{"formula": "chalcopyrite cadmium germanium diphosphide", "sg": "I-42d, No. 122", "case": "tin substituting for phosphorus, 1-in-16 replacement", "xc": "PBEsol", "remark": "doubtful", "total magnetization of the cell [Bohr magnetons]": 0.104, "largest local magnetic moment (spin contribution) [Bohr magnetons]": 0.017}